Simulation summary

- MgLa$_{2}$IrRh$_{2}$Ga$_{4}$ in I2$_{1}$2$_{1}$2$_{1}$: DFT-r2SCAN density of states within about 0.4 eV of the Fermi level 0.676 states/eV per atom, energy of mixing from MgLa2Ir3Ga4 and MgLa2Rh3Ga4 in the P-4m2 structure 0.201 meV/atom
- Ge$_{14}$Sb$_{2}$Se$_{19}$ in R3, far pair: HISS density of states within about 0.4 eV of the Fermi level 0.242 states/eV per atom